First-principles data

crystal	space group	case	theory	remark	surface energy [J m⁻²]
In<sub>2</sub>Te(0001) surface	P-3m1	11.0 Å film	LDA	-	0.52
Al<sub>3</sub>Cu<sub>2</sub>Sr<sub>4</sub>(1 1 0) surface	C2/m	7.8 Å film	HSE	doubtful: it includes the strain energy of another functional's geometry	0.62
AlMg<sub>4</sub>Pt<sub>5</sub>(1 1 0) surface	P4/mmm	8.3 Å film	r²SCAN+SOC	doubtful: it includes the strain energy of another functional's geometry	1.58
GeO<sub>6</sub>Ti<sub>2</sub>(1 1 0) surface	C2/c	7.7 Å film	r²SCAN	doubtful: it includes the strain energy of another functional's geometry	0.25
NZnZr<sub>2</sub>(0 0 1) surface	Cmcm	8.8 Å film	GGA-PBEsol	-	1.78
AlMn<sub>3</sub>V<sub>2</sub>(1 0 1) surface	P4/mmm	8.2 Å film	GGA-PBEsol	doubtful	3.14
Cu<sub>5</sub>La<sub>4</sub>Y(1 1 0) surface	P4/mmm	10.0 Å film	BLYP	doubtful: it includes the strain energy of another functional's geometry	0.69
ditantalum silicide(1 0 0) surface	I4/mcm	9.2 Å film	HSE	doubtful: it includes the strain energy of another functional's geometry	3.50
AlCaGaIr(11-20) surface	R3m	12.8 Å film	LDA	doubtful: it includes the strain energy of another functional's geometry	1.42
cadmium cyanamide(10-10) surface	R-3m	5.1 Å film	GGA-PBEsol	-	0.95
BaIn<sub>2</sub>IrPd(1 0 0) surface	P4/nmm	7.0 Å film	LDA	doubtful: it includes the strain energy of another functional's geometry	1.12
Fe2Pd8Ag	C2/m	(100) surface, 6.6 Å film	MACE-MPA-0 (machine-learned potential)	-	1.75